* ordered Ge0.4Si0.6 [C2/m, #12], (001) biaxial strain, ε = -1%: DFT-PBEsol mean electron effective mass 0.26 m_e
* ordered In0.5Al0.5P0.5Sb0.5 [R3m, #160], (0001) biaxial strain, ε = +3%: DFT-PBE lattice constant a 4.387 Å, lattice constant c 20.97 Å, density 4.198 g/cm³, mean distance to the nearest neighbour 2.610 Å, shortest distance from P to its first shell of neighbours 2.582 Å, longest distance from P to its first shell of neighbours 2.603 Å